First-principles data

FeAl5 (#140), neutral vacancy on the Fe sublattice | DFT (r2SCAN) | net magnetic moment of the vacancy supercell relative to the pristine supercell: 2.13 μ_B
Hf5NbN6 (#12) | DFT-PBEsol | calculated VBM–CBM gap: 0.0 eV
Pt5ZnAl2 (Cmmm) | r2SCAN+rVV10 | volume: 14 Å^3/atom
ZrNbGe (Pnma), (101) surface | DFT (r2SCAN) | work function φ: 3.8 eV
Zr2TiN3 (Immm), dilute Cl solute | DFT (r2SCAN) | solution energy of Cl on the N site: 0.90 eV | N-site substitutional solution enthalpy of Cl at solute saturation: 3.43 eV | volume change per Cl atom substituting for N: 11.6 Å^3
Pb3Ti2O7 (I4/mmm) | HSE06 with spin-orbit coupling where it matters, at 300 K | electron density-of-states effective mass (HSE06): 2.33 m0
delafossite silver indium oxide (#166), (01-12) slab | the study of adsorption in HSE06 (starting from r2SCAN's structures) (remark: at this coverage) | energy of adsorption of OH from the Heyd–Scuseria–Ernzerhof (HSE06) functional: 1.96 eV
Sr3Rh2Sb2 (#57) | r2SCAN+rVV10 | magnetic moment: 0.0 μB/atom
MgSb2Te4 (#166) | hybrid DFT (HSE06) | calculated VBM–CBM gap: 0.9 eV
CuHg2InS4 (#82), elements: metals | DFT (r2SCAN) | energy cost of the most favourable interchange of two atoms of different species: 0.25 eV
Hf5ZrN3 (#12) | DFT (r2SCAN) | volume: 15 Å^3/atom
Ta4Nb4C3 (#156), no spin | DFT (r2SCAN) | volume: 15 Å^3/atom